compound	system	theory	remark	result
reaction HfCp(NH)Cl2* → HfCpNCl2* + H* on Hf/N-terminated HfN(100)	-	optB88-vdW//rev-vdW-DF2	the same calculation in rev-vdW-DF2 missed its lab check; the barrier may be too low, as DFT didn't follow the whole path	activation barrier from the adsorbed reactant 1.47 eV
a-GaZnO (Ga:Zn = 1:2)	Zn atom (bonded to 4 O; 3.96 Å from the defect) at interstitial H (charge -1; as a hydroxyl; nearest metals Zn at 2.2 Å, Zn at 2.4 Å, Zn at 2.4 Å, Zn at 2.5 Å and Zn at 2.6 Å)	LAK on r2SCAN geometries	such values missed their lab check; a learned potential made the glass; metals trap two of the electrons, and in HSE06 such forms are almost never as stable as charge +1; includes a lasting rearrangement of the glass	quadrupole coupling C_Q of ⁶⁷Zn 27.5 MHz
reaction of SiBr$_3$I with HI to form SiBr$_2$I$_2$ and HBr in the gas phase	-	PBE0-D3(BJ)//ωB97X-D3(BJ)	-	reaction enthalpy at 298 K 7.6 kJ/mol
outward phosphorus transport at the WSi$_2$(112) surface (tetragonal phase, Si termination)	1.2 P/nm², most stable site at 2.15–4.3 Å depth → most stable site at depth ≤ 2.15 Å	rev-vdW-DF2	not checked against measurements; metastable, as a structure with a displaced host atom lies over 1 eV lower; the saddle leads to a state with a displaced host atom; not the effective barrier, as the route passes a lower minimum that would trap the atom	energy of the saddle point relative to the starting site (without zero-point energy) 0.00 eV